Within r2SCAN+rVV10, without spin-orbit coupling, averaged at 300 K, over all directions, Ba₇S₃F₈ in R3̄m is found to have a mean hole effective mass mh* of 5.35 mₑ.